Q: What does r2SCAN meta-GGA give for GaIrCr [P3m1]?
A: The formation energy is -0.3 eV/atom.

Task: estimate the GGA-PBEsol result for Ir4La2GeSi3 [P-4m2] (-2.4% (001) biaxial strain) (remark: doubtful).
Answer: density of states within about 0.2 eV of the Fermi level 0.590 states/eV per atom

Task: estimate the PET-OMat-S (machine-learned potential) result for InCuAgY [F-43m].
Answer: lowest optical phonon at the zone centre (negative if imaginary) 90.38 cm⁻¹

Task: estimate the r2SCAN+D3(BJ) result for TiZr2S4Se2 [P3m1] (uniaxial [11-20] strain of +2%).
Answer: energy relative to the unstrained cell 3.268 meV/atom and uniaxial stress, positive in tension 2.399 GPa

Task: estimate the GGA-PBEsol result for Ge6SSe4Te [P3m1] (remark: doubtful: the gap is so narrow that the bands may be inverted).
Answer: hole mass (harmonic mean over directions) 0.340 m_e

Task: estimate the r2SCAN meta-GGA result for MnUSr2O6 [Fm-3m] (remark: doubtful; without LO-TO splitting).
Answer: highest zone-center phonon frequency 742 cm-1

Q: What does GGA-PBEsol give for In3Ru [P4_2/mnm] (+2% (110) biaxial strain) (remark: doubtful: the gap is so narrow that the bands may be crossed or inverted)?
A: The calculated band gap is 0.1 eV.

Task: estimate the r2SCAN+rVV10 result for GeTi4S7Se3 [P3m1] (with the lattice vectors of GeSn4S7Se3) (remark: doubtful: the gap is so narrow that the bands may be crossed or inverted).
Answer: calculated smallest direct gap 0.184 eV

Task: estimate the MACE-MPA-0 (machine-learned potential) result for Y3Co3Ge [Cmcm].
Answer: formation energy -0.4 eV/atom

Q: What does HSE06 hybrid DFT give for AlB2-type TaB2 (uniaxial [0001] strain of -1%)?
A: The calculated band gap is 0.0 eV.
In the lab, unstrained TaB2 (P6/mmm) shows a band gap of 0 eV (metallic, no gap).

Q: What does GGA-PBEsol give for Cr10WRe [P-1] (+2% (001) biaxial strain)?
A: The volume is 12 Å³/atom.

Q: What does r2SCAN+D3(BJ) give for PtSnZrS6 [P3m1] (+1% (0001) biaxial strain)?
A: The mean electron effective mass is 0.60 m_e.